## rhombohedral SnCdSeTe (#160), two-dimensional crystal, 1 layer thick
rev-vdW-DF2 results
remark: doubtful
electron affinity: 4.69 eV

## orthorhombic ordered GaP<sub>0.2</sub>Sb<sub>0.8</sub> (#44), (100) surface plane, 4.2-Å-thick slab
sX-LDA results
electron affinity: 4.01 eV